Simulation summary

r2SCAN + T-matrix and Boltzmann transport gives interstitial V in diamond cubic Si (space group Fd-3m) (charge +2, 3 unpaired electrons, no free-carrier scattering, 1e20 defects/cm³) (remark: this method missed its lab check on dopants that give free carriers; leaves out scattering by the defect's spin or reorientation) a lattice thermal conductivity at 300 K with defect scattering from force-constant changes only (defect mass neglected) of 120 W/mK.
r²SCAN gives W replacing Ti at the (131) twin boundary in C54-phase TiSi2 (1 solute atom per 0.73 nm², axes chosen with a < b < c) (remark: not checked against measurements) a ΔW_sep per solute atom (Rice-Wang), solute at the most stable site of either fracture surface, negative for embrittlement of -0.11 eV, a work of separation with solute minus that without, per area (solute at the most stable site of either fracture surface) of -0.02 J m⁻² and an E_seg^FS (substitutional in bulk TiSi2 → lowest-energy site on either fracture surface, negative = bound) of -0.02 eV.
RPBE gives the hcp Ru(0001) / Pd3Si-terminated Fe2P-type Pd2Si(0001) junction (listed from the bottom up, matched at 16:3 surface cells, strained by up to 1.8%, each crystal's close-packed rows turned from the last one's by 21°) (remark: the same calculation in r2SCAN missed its lab check; an idealized interface) a Wa for Pd2Si over Ru of 2.58 J m⁻².
optB88-vdW//r2SCAN+rVV10 predicts that HfI4 adsorbed on a full inhibitor layer of butanal (bound by butanal → C4H7O* + ½ H2; 3.8 per nm²), less one molecule per cell, on bare Ru(0001) (1.57 nm² cell) (remark: not checked against measurements) has a molecular ΔE_ads (negative for binding) of -2.30 eV.
transition-state theory on r2SCAN+rVV10 predicts that the reaction [C5H14NSi]* + Hf(NMe2)4 → NMe2* + [C5H14NSi]Hf(NMe2)3* (Hf(NMe2)4 = tetrakis(dimethylamido)hafnium) at a full inhibitor layer of (dimethylamino)trimethylsilane (bound by SiMe3(NMe2) → SiC5H14N* + ½ H2; 2.0 per nm²), less one molecule per cell, on clean cobalt (0001) surface (cell footprint 1.47 nm², gas pressure set to 10 Pa) (remark: not checked against measurements; a structure isn't fully relaxed; from a constrained structure, not a true saddle; with estimated vibrations) has a log10 A (s⁻¹), reaction from the adsorbed state, 250 °C of 9.9 and a log10(k/s⁻¹) from the adsorbed state at 250 °C of -10.8.
r²SCAN predicts that a Ga atom (bonded to 5 O; 3.82 Å from the defect) at an O vacancy holding one H (charge -1; as H on metal; the missing O was bonded to 1 In and 2 Ga; nearest metals Ga at 1.9 Å, Ga at 2.1 Å, In at 2.2 Å, In at 3.5 Å and Ga at 3.7 Å) in amorphous InGaO_x (In/Ga = 1/1) (remark: such values missed their lab check; a learned potential made the glass; metals trap two of the electrons, and in HSE06 such forms are almost never as stable as charge +1) has a ⁷¹Ga quadrupole coupling constant (C_Q) of 7.6 MHz and an asymmetry ηQ of the quadrupole coupling tensor of 0.51.
RPBE ΔSCF on r2SCAN+rVV10 geometries predicts that an N atom (bonded to 2 C and Si) of intact adsorbed SiH(NMe2)3 on bare Rh(111) (coverage 1.01 per nm²) (remark: not checked against measurements; partly dissociated, with a bond stretched by over 18%; at best metastable, as a reacted form is lower) has a N 1s core-electron binding energy shift (ΔCEBE) from N attached to 2 C and one Si in gaseous (Me2N)3SiH, with the substrate's pre-adsorption work function φ added of -0.84 eV.
RPBE on rescaled rev-vdW-DF2 geometries gives Ge in place of one Si atom 0.6 Å below the Co/Si-terminated CoSi(100) surface (remark: the same calculation in rev-vdW-DF2 missed its lab check on pure metals) an impurity segregation energy, E(this site) − E(same site type 4.4 Å deep) of -0.47 eV.
ωB97M-V//ωB97X-D3(BJ) gives the reaction SnS2⁺(g) → SnS(g) + S⁺(g) (remark: not checked against measurements) a D(0 K) of 3.09 eV.
r²SCAN gives an In atom (bonded to 5 O; 2.64 Å from the defect) at an O vacancy (charge +2; the missing O was bonded to 4 In; nearest metals In at 2.1 Å, In at 2.2 Å, In at 2.6 Å, In at 2.9 Å and In at 3.5 Å) in a-In–Ga–Zn–O with cation ratio In:Ga:Zn = 2:1:1 (remark: such values missed their lab check, which had only other elements; a learned potential made the glass) a ¹¹⁵In NQCC (C_Q) of -241 MHz and an asymmetry ηQ of the quadrupole coupling tensor of 0.89.
r2SCAN+rVV10 gives single V atom on freestanding graphene with an alternating N/O-substituted divacancy of 4 rim atoms (remark: this method missed its lab check) a binding strength at the deepest site, measured from the isolated atom (positive if bound) of 4.87 eV, an energy of the transition state for crossing the sheet, with the free atom as zero of -4.76 eV, a ΔE at the most stable site vs. bulk V of 0.04 eV, an E_f of the penetration transition state (μ_V = bulk V) of 0.15 eV, an energy at the most stable site relative to an adatom on the pristine sheet of -3.79 eV and an energy change from an adatom on the pristine sheet to the transition state for crossing the sheet of -3.68 eV.
PBEsol on rescaled r2SCAN geometries predicts that B trapped at a vacancy of Al in TiAl (space group P4/mmm) (B next to 8 Ti and 4 Al) (remark: not checked against measurements; run without spin, though r2SCAN would give the crystal moments) has an Eb of interstitial B to the vacancy (no ZPE, Eb > 0 for attraction) of 1.32 eV and a B–vacancy binding energy (relative to interstitial B, positive for attraction, with r2SCAN ZPE correction) of 1.41 eV.
r²SCAN predicts that an O atom (bonded to 3 In; 3.03 Å from the defect) at an O vacancy (charge +2; the missing O was bonded to 1 In and 2 Ga; nearest metals Ga at 2.1 Å, In at 2.4 Å, Ga at 2.6 Å, In at 3.3 Å and In at 3.3 Å) in amorphous InGaO_x (In/Ga = 2/1) (remark: such values missed their lab check; a learned potential made the glass) has a ¹⁷O quadrupole coupling C_Q (eQV_zz/h) of 2.46 MHz and an asymmetry ηQ of the quadrupole coupling tensor of 0.79.
PBEsol + Boltzmann transport with a constant mean free path gives L12 TiRh3 (r2SCAN-relaxed structure) (remark: the same calculation in r2SCAN missed its lab check) a nH(295 K) from the magnitude of the mean Hall coefficient of 4.99 ×10²² cm⁻³ and a μ_Hall/ℓ (T = 295 K, MFP ℓ in nm) of 1.80 cm2/V·s.
HSE06 + Boltzmann transport with a constant relaxation time gives Y2Al (space group Pnma) (r2SCAN structure, axes b < a < c) (remark: the same calculation in r2SCAN missed its lab check on Hall coefficients for a constant mean free path) an ordinary low-field Hall coefficient RH for B ∥ a at 295 K (negative for electrons) of 0.272 ×10⁻¹⁰ m³/C, an ordinary low-field Hall coefficient RH for B ∥ b at 295 K (negative for electrons) of 2.60 ×10⁻¹⁰ m³/C, an ordinary Hall coefficient R0 in the low-field limit (T = 295 K, H ∥ c, negative for electrons) of -7.02 ×10⁻¹⁰ m³/C and an ordinary RH at 295 K (low-field limit, directional average, negative if electron-like) of -1.38 ×10⁻¹⁰ m³/C.
harmonic transition-state theory on RPBE//rev-vdW-DF2 gives the reaction MoO2Cl2* → MoO2Cl* + Cl* on Si-terminated tetragonal MoSi2(112) (remark: the surface itself rearranges) a log10 of the reverse rate constant in s⁻¹ at 300 °C, per site at unit coverages of -1.3.